First-principles data

According to HSE06 on r²SCAN geometries, an O atom (bonded to 4 Zn at 1.86 to 2.18 Å) in amorphous 1:1:2 indium-gallium-zinc oxide (pristine, quenched model 6) (remark: such values missed their lab check; a learned potential made the glass) has a quadrupole coupling C_Q of ¹⁷O of -1.95 MHz.
At the RPBE ΔSCF on r²SCAN+rVV10 geometries level, an O atom (bonded to H and C; O-C 1.42 Å) of gaseous ethylene glycol (single molecule in vacuum) shows a core-level O 1s binding energy (from the vacuum level, calibrated to one measured line) of 538.59 eV and a core-level O 1s binding-energy shift (relative to O bonded to 2 H in gaseous H2O) of -1.31 eV.
According to harmonic transition-state theory on optB88-vdW//rev-vdW-DF2, SiHOC(CH3)(CHC(CH3)(O))_ad → acac_ad + SiH_ad on RuSi(110) (CsCl prototype, Ru/Si termination) (acac: acetylacetonate) (remark: the same calculation in rev-vdW-DF2 missed its lab check on barriers; close to its periodic image, so may depend on the cell's size) has a log10 of the forward rate constant in s⁻¹ (200 °C) of 4.4, a log10 of the forward rate constant in s⁻¹ (300 °C) of 5.8, a log10 of the forward rate constant in s⁻¹ (400 °C) of 6.9 and a log10 of the backward rate constant in s⁻¹ (300 °C, per site at unit coverages) of 10.2.
According to rev-vdW-DF2//r²SCAN+rVV10, initially clean Al(110) after adsorption of 2.2 I atoms per nm² (0.90 nm² surface cell) (remark: r2SCAN+rVV10 missed its lab check on level shifts) has a work function of 4.46 eV and a change in work function from the unmodified surface of 0.20 eV.
According to ωB97X-D3(BJ), the abstraction reaction AlH(CH3)2 + OH → AlH(CH2)(CH3) + H2O in the gas phase has an activation entropy at 298 K and 1 bar (from separated reactants, doublet path) of -152.0 J/(mol K) and a zero-point contribution to the activation enthalpy (from separated reactants, doublet path) of 1.5 kJ/mol.
According to r²SCAN, HgMg3 in P63/mmc (r2SCAN-relaxed structure) has a product ρλ of resistivity and mean free path (constant mean free path, along a) of 18.3 ×10⁻¹⁶ Ω m², a product ρλ of resistivity and mean free path (constant mean free path, along c) of 24.9 ×10⁻¹⁶ Ω m² and a product ρλ of resistivity and mean free path (constant mean free path, from the conductivity's mean over directions) of 20.0 ×10⁻¹⁶ Ω m².
At the r²SCAN + T-matrix and Boltzmann transport level, Au on Al's site in wurtzite AlN in P63mc (charge -2, no free-carrier scattering, 1e20 defects/cm³) (remark: this method missed its lab check on dopants that give free carriers; rough, as an atom is too loosely held to be harmonic) shows a mean phonon-defect scattering rate from the mass change alone (2 THz) of 8.9 ns⁻¹, a mean phonon-defect scattering rate from the mass change alone (3 THz) of 180 ns⁻¹, a mean phonon-defect scattering rate from the mass change alone (4 THz) of 510 ns⁻¹, a mean phonon-defect scattering rate from the mass change alone (6 THz) of 84 ns⁻¹, a mean phonon-defect scattering rate from the mass change alone (8 THz) of 56 ns⁻¹ and a mean phonon-defect scattering rate from the mass change alone (12 THz) of 76 ns⁻¹.
According to r²SCAN+rVV10, a pseudomorphic Ni film on Ag(111) has a biaxial misfit strain (positive if stretched) (against its own fcc (111)) of 17.6 %.
According to ωB97M-V//ωB97X-D3(BJ), the gas-phase dissociation RuCpH(CO)⁺ → RuCp(CO) + H⁺ (remark: not checked against measurements) has a dissociation energy at 0 K of 9.20 eV.
At the a collision-limit estimate on ωB97M-V//PBE0-D3(BJ) level, the gas-phase reaction YPhCl2 → YCl2 + Ph (remark: not checked against measurements) shows a log10 of an upper bound on the high-pressure rate constant in s⁻¹ (200 °C) of -19.1, a log10 of an upper bound on the high-pressure rate constant in s⁻¹ (300 °C) of -12.5 and a log10 of an upper bound on the high-pressure rate constant in s⁻¹ (400 °C) of -7.9.
According to PBEsol, the asymmetric Σ17 (1 -5 5)/(-7 -1 1) boundary between fluorite CoSi2 grains misoriented by 61.9° with carbon in interstitial boundary sites (107 sites prescreened with a machine-learned potential, this one at rank 76 from the most stable, 0.99 solute atoms per square nanometre) (remark: not checked against measurements; may depend on the cell's size) has a segregation energy from its most stable site in bulk CoSi2 (negative if bound) of 0.79 eV.
At the ωB97M-V//ωB97X-D3(BJ) level, the dissociative (e,2e) ionization of gas-phase AlH2(NH3) to NH3⁺ and neutral AlH2 (remark: not checked against measurements) shows a thermochemical threshold energy at 0 K of 11.04 eV.
At the r²SCAN level, an In atom (with a share of the trapped electrons; neighbours O at 2.23, 2.23, 2.23 and 2.25 Å; nearest metal Zn at 2.68 Å; 2.15 Å from the defect) at an O vacancy holding one H (charge -1; as H on metal; the missing O was bonded to 2 In and 2 Zn; nearest metals Zn at 1.5 Å, In at 2.1 Å, In at 2.2 Å, Zn at 2.4 Å and In at 3.4 Å) in amorphous 2:1:1 indium-gallium-zinc oxide (remark: not checked against measurements; a learned potential made the glass; it may ionize in a larger cell; metals trap two of the electrons, and in HSE06 such forms are almost never as stable as charge +1; without the cell's charged background, about 0.2 eV higher per unit of positive charge; with the core hole its sign may differ) shows an initial-state In 1s binding-energy shift (relative to its element's mean in the defect-free film) of 0.26 eV and an initial-state In 1s binding-energy shift (relative to the same atom without the defect) of 0.22 eV.
At the r²SCAN+rVV10 level, the etch step (*O)2(*SiCl)SiCl + HCl(g) → (*O)(*SiCl)SiCl2 + *OH (HCl breaking the Si-O back bond; O inserted in two of its back bonds) on Si(100)-(2×1), with one Cl on each dimer atom (1.18 nm² cell) shows a zero-point correction to the activation barrier (from the adsorbed state) of -0.04 eV, a zero-point correction to the transition-state energy (relative to the separated reactants) of -0.03 eV, a zero-point correction to the adsorption energy before reaction of 0.01 eV and a zero-point correction to the reaction energy (from the separated reactants to the product) of 0.13 eV.
At the binary-encounter-Bethe (BEB) theory on Hartree-Fock orbitals with an ωB97M-V threshold level, gaseous APTES (name: (3-aminopropyl)triethoxysilane) (remark: not checked against measurements) shows a total electron-impact ionization cross section at 10 eV of 0.164 Å², a total electron-impact ionization cross section at 12 eV of 0.513 Å², a total electron-impact ionization cross section at 15 eV of 2.57 Å², a total electron-impact ionization cross section at 20 eV of 8.96 Å², a total electron-impact ionization cross section at 30 eV of 19.7 Å² and a total electron-impact ionization cross section at 50 eV of 29.4 Å².
At the r²SCAN-D4//ωB97X-D3(BJ) level, the gas-phase dipolar dissociation e⁻ + GeH2Br → GeH2⁺ (ion–neutral complex) + Br⁻ + e⁻ (remark: not checked against measurements) shows a thermochemical threshold energy at 0 K of 8.31 eV.
At the LAK on r²SCAN geometries level, an In atom (neighbours O at 2.09, 2.18, 2.24, 2.26 and 2.33 Å; H at 1.87 Å; nearest metal In at 3.06 Å; 1.87 Å from the defect) at an O vacancy holding two H (charge 0; as two H on metals; the missing O was bonded to 3 In; nearest metals In at 2.0 Å, In at 2.4 Å, In at 2.5 Å, In at 2.6 Å and In at 3.1 Å) in amorphous In-Ga-Zn oxide (In:Ga:Zn = 5:1:6) (remark: such values missed their lab check, which had only other elements; a learned potential made the glass; includes a lasting rearrangement of the glass) shows a quadrupole coupling C_Q of ¹¹⁵In of -174 MHz and a field-gradient asymmetry η of 0.66.
At the HSE06 on r²SCAN geometries level, Mo-doped In2O3 (Ia-3, 6.25% of In sites substituted, 1.9×10²¹ cm⁻³) (neutral dopant in a periodic supercell, site coordinated by 6 O, undoped r2SCAN lattice parameters, site symmetry -3, without SOC) (remark: not checked against measurements; another form is close in energy, and other methods may prefer it) shows a calculated mean energy of the majority-spin impurity band in the gap (above the valence band edge) of 2.46 eV, a calculated bottom of the majority-spin impurity band in the gap (above the valence band edge) of 2.36 eV, a calculated top of the majority-spin impurity band in the gap (above the valence band edge) of 2.51 eV, a filling of the majority-spin impurity band in the gap of 100 %, a share on Mo of the majority-spin impurity band in the gap of 78 % and a share on Mo's neighbors of the majority-spin impurity band in the gap of 11 %.
At the HSE06 on r²SCAN+rVV10 geometries level, polar orthorhombic Hf0.5Zr0.5O2 (space group 29) with cation-site La at 6.25% and compensating O vacancies on 1.56% of the O sublattice (Hf15Zr15La2O63 SQS (one configuration), (001) film strained biaxially by 0%, collective polarization reversal, o-t-o path) (remark: the tetragonal structure is distorted) shows a calculated band gap (at the transition state) of 5.10 eV.
According to PBE0-D3(BJ)//ωB97X-D3(BJ), the gas-phase ion-pair formation e⁻ + IrMe(CO) → IrMe⁻ + CO⁺ + e⁻ (remark: not checked against measurements) has a thermochemical threshold energy at 0 K of 15.34 eV.
At the r²SCAN level, a Ga2Se3 monolayer in the α-In2Se3 structural family (uniform polarization reversal at fixed lattice) (remark: not checked against measurements) shows a switching barrier of 30.64 meV per 5-atom cell.
At the r²SCAN+rVV10 level, H2O adsorbed on a full inhibitor layer of acetic acid (bound by AcOH → C2H3O* + O* + ½ H2; 3.9 per nm²) on pristine Mo(110) (1.54 nm² supercell) (remark: this method missed its lab check on layers' densities and losses) shows a molecular adsorption energy (negative if bound) of -0.52 eV.
According to LAK + Boltzmann transport with a constant mean free path, SrPt2Cd4 in P42/mnm (r2SCAN structure) (remark: the same calculation in r2SCAN missed its lab check; a component's sign depends on the scattering that is assumed) has an ordinary weak-field Hall coefficient at 295 K (negative if electron-like) (field along a) of 0.640 ×10⁻¹⁰ m³/C, an ordinary weak-field Hall coefficient at 295 K (negative if electron-like) (field along c) of -0.023 ×10⁻¹⁰ m³/C and an ordinary weak-field Hall coefficient at 295 K (negative if electron-like) (averaged over directions) of 0.419 ×10⁻¹⁰ m³/C.
At the r²SCAN+rVV10 level, one Kr atom in organosilica glass (SiCOH) with Si:CH3 = 3:1 (model composition Si30C10O55H30) (single-cell bottleneck, center-to-nearest-atom distance 1.07 Å in the pristine glass, closest approach 2.66 Å between Kr and H, evaluated at the transition state) (remark: the glass is a bond-switching model) shows a Bader charge of Kr of 0.01 e, a largest displacement of an atom of the glass of 1.90 Å and a strain energy of the glass of 0.60 eV.